According to DFT (r2SCAN), OScSi (space group P4/nmm, No. 129) has an elongation of the equilibrium shape of 1.1, a flatness of the equilibrium shape of 1, a mean surface energy of the equilibrium shape of 0.97 J/m², a formation energy of a 5 nm particle of -2.077 eV per atom, a sphericity of the equilibrium shape of 0.90 and a share of the equilibrium shape on {001} of 0.0 %.
According to DFT (r2SCAN), InLiO4Si olivine has an elongation of the equilibrium shape of 1.19, a flatness of the equilibrium shape of 1.14, a share of the equilibrium shape on its main form of face of 31 %, a mean surface energy of the equilibrium shape of 1.199 J/m², a formation energy of a 5 nm particle of -2.390 eV per atom and a sphericity of the equilibrium shape of 0.92.
According to DFT (r2SCAN), orthorhombic O5TiY2 (space group Pnma, No. 62) has an elongation of the equilibrium shape of 1.11, a flatness of the equilibrium shape of 1.248, a share of the equilibrium shape on its main form of face of 52 %, a mean surface energy of the equilibrium shape of 1.06 J/m², a formation energy of a 5 nm particle of -3.619 eV per atom and a sphericity of the equilibrium shape of 0.86.
According to DFT (r2SCAN), CV3Zr (space group Pnma, No. 62) has an elongation of the equilibrium shape of 1.12, a flatness of the equilibrium shape of 1.031, a share of the equilibrium shape on its main form of face of 35 %, a mean surface energy of the equilibrium shape of 2.45 J/m², a formation energy of a 5 nm particle of -0.062 eV per atom and a sphericity of the equilibrium shape of 0.94.